Formula	Space group	Method	Result
PtCu5Al2 intermetallic	R-3m	EAM (force field)	Hill shear modulus 25.88 GPa; Young's modulus (Voigt–Reuss–Hill average) 71.36 GPa; second-order elastic constant C11 173.9 GPa; second-order elastic constant C12 74.67 GPa; second-order elastic constant C13 47.85 GPa; second-order elastic constant C33 194.9 GPa
Hf2ZrSiO8	P-4m2	GGA-PBE	enthalpy of formation -2.98 eV/atom
Ir3Pb intermetallic	Pm-3m	r²SCAN	mean atomic volume 16.3 A^3/atom
Si2GeO6	C2	GGA-PBEsol	mean atomic volume 13.1 A^3/atom